[ωB97M-V/SMD//B3LYP-D4 with no outer waters] aqueous conversion of [Fe(C6H4O2)(OH)(H2O)2]⁻ (distorted trigonal bipyramidal, quintet, ligand bound by 2 phenolic O) to [Fe(C6H4O2)(OH)]⁻ (trigonal planar, quintet, ligand bound by 2 phenolic O), balanced by liquid water; ligand, in any protonation state: catecholate (remark: not checked against measurements): standard Gibbs free energy change at 25 °C = 8.6 kJ mol⁻¹